Calculated properties

With DFT-PBEsol, we obtain for a two-dimensional crystal of HfGe3Se6S2 a ⟨dNN⟩ of 2.526 Å, a z_max − z_min of the atomic positions of 3.169 Å, a length of lattice vector a of 7.079 Å, a unit-cell edge length b of 12.47 Å and an average Ge-site bond length (6 nearest neighbors) of 2.542 Å.
With DFT-PBE, we obtain for BaPb2Sn3O9 (space group #123) (+3% biaxial strain in (001), no Poisson relaxation) a ⟨dNN⟩ of 2.275 Å, a d_min(Sn–first shell) of 2.055 Å and a longest Sn–X distance (X = first-shell neighbor) of 2.136 Å.
Calculations on In3GaAs4 (space group #215) (with the lattice vectors of In3GaSb4) with DFT (LDA) yield a ⟨dNN⟩ of 2.708 Å and an average As-site bond length (4 nearest neighbors) of 2.756 Å.
With DFT-PBEsol, we obtain for Mn6RuPd (space group #187) (+1.5% biaxial strain in (0001), no Poisson relaxation) a ⟨dNN⟩ of 2.423 Å, a d_min(Ru–first shell) of 2.570 Å and a longest Ru–X distance (X = first-shell neighbor) of 2.600 Å.
Calculations on WMo (space group #65) (+4.5% biaxial strain in (010), no Poisson relaxation) with DFT (LDA) yield a ⟨dNN⟩ of 2.749 Å, a d_min(Mo–first shell) of 2.749 Å and a longest Mo–X distance (X = first-shell neighbor) of 2.835 Å.
With DFT-PBEsol, we obtain for HfZr2NbN4 (space group R3m) (+1.5% uniaxial strain along [0001], other dimensions held) a ⟨dNN⟩ of 2.244 Å, a d_min(Nb–first shell) of 2.225 Å and a longest Nb–X distance (X = first-shell neighbor) of 2.255 Å.
Calculations on Rb2NaSbCl6 (space group #225) (with the lattice vectors of Rb2CuSbCl6) with DFT-r2SCAN yield a ⟨dNN⟩ of 2.775 Å and an average Na-site bond length (6 nearest neighbors) of 2.557 Å.
With DFT-PBEsol, we obtain for CdSiN2 (space group #160) (with the lattice vectors of ZnSiN2) a ⟨dNN⟩ of 1.759 Å and an average Cd-site bond length (4 nearest neighbors) of 2.050 Å.